DFT results

[PBEsol on r2SCAN geometries] fluorinated α-Al2O3(0001), with 15.3 bridging F per nm², then modified (O replaced by 2 F: 0.7 per nm²), recoil ejection of F from the surface, fluorine at the very top of the slab, attached through 1 F–Al bond, recoiling perpendicularly outward, 0 K, 1.37 nm² cell (remark: not checked against measurements): single-point removal energy of neutral F with no geometry optimization = 7.29 eV